Computed values

When Mg substituting for In in Y2ScInN4 in C2/m (1 in 4) is calculated with r²SCAN+SOC, the theoretical widest gap near the Fermi level is 1.302 eV and the theoretical gap between filled and empty levels is 0.000 eV.